DFT results

At the DFT-PBEsol level, Pt4S in P-421c shows a DOS within ~0.2 eV of E_F of 0.507 states/eV per atom.